First-principles data

hexagonal Ru2B3(10-10) covered by bcc Na(110)
functional: r2SCAN+rVV10
work of separation: 1.69 J/m²
shortest interatomic distance across the interface: 2.75 Å
contact potential: -2.13 eV

P63/mmc Cr2AlC(10-10) on P-4m2 CdZnTe2(100) [zincblende (110)]
functional: r2SCAN+rVV10
remark: this method failed a lab check: work of separation
work of separation: 0.850 J/m²

rhombohedral Pd20Te7(11-20) covered by bcc Li(110)
functional: r2SCAN+rVV10
work of separation: 2.28 J/m²
shortest interatomic distance across the interface: 2.48 Å
contact potential: -1.48 eV

ferroelectric orthorhombic ZrO2(110) covered by cubic Mo3Ge(100), fit 3
functional: r2SCAN+rVV10
remark: this method failed a lab check: work of separation
work of separation: 2.37 J/m²